First-principles data

LDA predicts that Zn$_{2}$Al$_{3}$GaO$_{8}$ (zinc aluminum gallium oxide) (R$\bar{3}$m) (remark: doubtful: it includes the strain energy of another functional's geometry) has an energy relative to the composition-weighted average of ZnGa$_{2}$O$_{4}$ and ZnAl$_{2}$O$_{4}$ in their Fd$\bar{3}$m forms of 5.701 meV/atom.